{"compound": "TiCoCu₂ (1 1 0) surface", "space_group": "Pmmm, no. 47", "system": "4.3 Å slab", "method": "DFT-LDA", "spin polarization near the Fermi level [%]": -23.78}
{"compound": "Li₄ZrTiO₆", "space_group": "C2, no. 5", "method": "MACE-MPA-0 (machine-learned potential)", "speed of sound (shear waves, polycrystal) [km/s]": 4.373, "θ_D from elastic constants [K]": 677.0}
{"compound": "L12 Ni₃Si (1 1 1) surface", "system": "10.1 Å slab", "method": "DFT-LDA", "DOS within ~0.2 eV of E_F [states/eV per atom]": 0.954}
{"compound": "ordered AlP₀.₅As₀.₅", "space_group": "Cm, no. 8", "system": "Sn atom occupying an Al lattice site (Sn_Al) (site 2 of 6), 1/18 substitution", "method": "r2SCAN meta-GGA", "a-axis lattice constant [angstrom]": 13.10, "b [angstrom]": 3.953, "lattice parameter c [angstrom]": 11.19, "average nearest-neighbor distance at the 4-coordinate dopant site [angstrom]": 2.571, "relative variation of the volume per atom [%]": 0.978}
{"compound": "Ga2BAs3", "space_group": "P3m1", "system": "(11-20) surface, 7.7 Å film", "method": "r2SCAN meta-GGA", "electron affinity (EA) [eV]": 4.2}
{"compound": "V₂O₅", "system": "(010) film, about 12 Å thick, with selenium in place of the outermost oxygen", "method": "HSE06 hybrid DFT", "electron affinity (EA) [eV]": 5.1}
{"compound": "TiZr3SSe7", "space_group": "P3m1", "system": "neutral Zr vacancy (site 2 of 3), 36-atom cell, from the pure elements", "method": "PBE+D3(BJ)", "E_f [eV]": 7.3}
{"compound": "ordered Mg₀.₂Zn₀.₈O (1 0 0) surface", "space_group": "I4̄, no. 82", "system": "14.4 Å slab", "method": "GGA-PBE", "remark": "doubtful: it includes the strain energy of another functional's geometry", "surface energy σ [J/m²]": 1.8}
{"compound": "rock-salt TaC", "system": "neutral C vacancy (V_C), Ta-rich case, periodic cell with 32 atoms", "method": "r2SCAN meta-GGA", "remark": "doubtful", "E_f [eV]": -0.8}
{"compound": "Pt₂Si", "space_group": "Pnma, no. 62", "method": "GGA-PBEsol", "DOS within ~0.4 eV of E_F [states/eV per atom]": 0.146}
{"compound": "TiWN (112̄0) surface", "space_group": "P3m1, no. 156", "system": "7.5 Å slab", "method": "GGA-PBE", "surface energy σ [J/m²]": 2.7}
{"compound": "beta-Sn (1 0 0) surface", "system": "5.9 Å slab", "method": "GGA-PBE", "DOS within ~0.4 eV of E_F [states/eV per atom]": 0.598}
{"compound": "TaNbO₅", "space_group": "C2/m, no. 12", "method": "GGA-PBEsol", "formation energy per atom [eV/atom]": -2.8}
{"compound": "ZrWC₂", "system": "(11-20) film, slab thickness of about 9 Å, indexed in the ordered cell, W atoms nearest the surface replaced with V", "method": "GGA-PBE", "E_vac − E_F [eV]": 3.0}
{"compound": "zinc-blende GaSb (1 1 0) surface", "system": "17.1 Å slab", "method": "PBE0@PBE", "computed E_gap [eV]": 1.7, "experimental value": "bulk GaSb (cubic, F-43m): band gap = 0.7 eV (300 K)"}
{"compound": "Ga5P3As2", "space_group": "I-4m2", "method": "MACE-MPA-0+D3(BJ) (machine-learned potential)", "formation energy per atom [eV/atom]": -0.4}